Simulation summary

| formula | symmetry | case | functional | result |
|---|---|---|---|---|
| Cs2MoOBr5 | I4mm | +3% biaxial strain in the (001) plane, other dimensions held | N12-SX | largest local magnetic moment (spin contribution) 0.869 μ_B |
| Al2 Ti1 Zn1 | I4/mmm, #139 | - | AM05+SOC | near-Fermi-level density of states (DOS, window half-width ≈ 0.2 eV) 0.823 states/eV per atom; mean Fermi velocity ⟨v_F⟩ 3.763 10⁵ m/s |